Simulation summary

RPBE on rescaled r2SCAN geometries run on niobium (Im3̄m, no. 229), isolated [111] wire in vacuum, 0.75 nm in diameter,, 7 atoms in one repeat length finished: density of states at the Fermi level = 1.14 states/(eV atom)
LDA on PBEsol geometries run on Al₃Ni₂ (P3̄m1, no. 164), random vacancies on the Ni sublattice, Ni-site fraction 8%, overall site fraction 3.0/100 finished: density of states at the Fermi level = 0.30 states/(eV atom)
r²SCAN run on nickel monosilicide (Pnma, no. 62), isolated [010] wire in vacuum, 0.8 nm in diameter,, Ni₇Si₇ per period, 14 atoms in total (remark: partly reconstructed from the ideal cut; magnetic here, unlike the bulk, perhaps spuriously; functionals differ widely on its moments; its moments gain little, and may vanish with more k-points) finished: density of states at the Fermi level = 0.406 states/(eV atom)
LDA on PBEsol geometries run on Cr3Si (Pm-3n), antisite disorder, long-range order parameter 0.75, where 1 is ordered and 0 random finished: density of states at the Fermi level = 0.80 states/(eV atom), energy above the perfect crystal = 0.131 eV/atom
r²SCAN run on iridium (Fm3̄m, no. 225), isolated 0.77 nm thick (100) slab, 4 monolayers finished: density of states at the Fermi level = 1.46 states/(eV atom)
PBEsol on rescaled r2SCAN geometries run on TiN (Fm-3m), free-standing 0.64 nm thick (100) film, 3 atomic layers, with 5.6 F atoms/nm² adsorbed in an ordered layer on the top face finished: density of states at the Fermi level (per atom of the conductor) = 0.326 states/(eV atom)
PBEsol on rescaled r2SCAN geometries run on rhodium (Fm3̄m, no. 225), isolated 1.76 nm thick (111) slab, 8 monolayers (remark: the relaxation wasn't fully converged; functionals differ widely on its moments) finished: density of states at the Fermi level = 1.28 states/(eV atom)
r²SCAN run on nickel monoaluminide (Pm3̄m, no. 221), isolated 1.29 nm thick (100) slab, 9-atomic-layer slab, Al termination on both surfaces, ordered F overlayer adsorbed on the upper one at a coverage of 6.1 atoms/nm² finished: density of states at the Fermi level (per atom of the conductor) = 0.445 states/(eV atom)
LDA on PBEsol geometries run on tantalum carbide (Fm3̄m, no. 225), Ti randomly substituted for Ta, Ta-site fraction 24%, overall site fraction 12.0/100 finished: density of states at the Fermi level = 0.28 states/(eV atom)
PBEsol + non-self-consistent spin-orbit coupling on rescaled r2SCAN geometries run on molybdenum phosphide (P6̄m2, no. 187), isolated 1.11 nm thick (0001) slab, 7-atomic-layer slab, Mo termination on both surfaces, ordered H overlayer adsorbed on the upper one at a coverage of 5.5 atoms/nm² finished: density of states at the Fermi level (per atom of the conductor) = 0.918 states/(eV atom)
GGA-PBEsol run on amorphous Ir65N35, melt-quenched (remark: some light atoms bonded to each other; partly a metal with trapped N2 molecules; its elements have begun to separate, so it may depend on the cell's size; not fully relaxed; a learned potential made the glass) finished: density of states at the Fermi level = 0.72 states/(eV atom)
PBEsol on rescaled r2SCAN geometries run on tungsten disilicide (I4/mmm, no. 139), isolated 2.97 nm thick (101) slab, 30 atomic layers thick, Si surface and W subsurface layers on each side, 0.99 Å apart before relaxation finished: density of states at the Fermi level = 0.263 states/(eV atom)